DFT results

MACE-MPA-0 (machine-learned potential) run on Pb₃Bi₅SbTe₁₂, two-dimensional (2D) nanosheet (remark: doubtful: the cell and its end members may not have kept one structure) finished: mixing enthalpy ΔH_mix with respect to PbBi₂Te₄ and PbSb₂Te₄ in the same 2D structure = -0.894 meV per atom
DFT (PBE) run on Pb3Bi2Sb4Te12, sheet (remark: doubtful: it includes the strain energy of another functional's geometry) finished: mixing enthalpy ΔH_mix with respect to PbBi₂Te₄ and PbSb₂Te₄ in the same 2D structure = -0.562 meV per atom